r2SCAN run on Nb at the Σ3 (110) twist grain boundary in bcc Mo, one solute atom per 0.84 nm² (remark: not checked against measurements) finished: E_seg^FS (substitutional site in bulk Mo → most stable site on either fracture surface, negative = bound) = -0.18 eV